Calculated properties

gaseous TeH(NiPr2)⁺, doublet, cation of: (diisopropylamido)hydridotellurium by ωB97X-D3(BJ) (remark: the ion is at best metastable) → Hirshfeld charge on Te 0.49 e, Hirshfeld charge of the lone H atom attached to the central Te atom 0.05 e, Hirshfeld charge of the NiPr₂ ligand 0.46 e, Hirshfeld spin density on Te 0.41, Hirshfeld spin density on the terminal H of the central Te atom 0.01, Hirshfeld spin population of the diisopropylamide ligand 0.58